First-principles data

ωB97M-V//ωB97X-D3(BJ) run on gas-phase dissociative ionization e⁻ + ZnMe(NHtBu) → Zn(NHtBu)⁺ + CH3 + 2 e⁻ (remark: not checked against measurements) finished: thermochemical reaction threshold ΔE(0 K) = 10.68 eV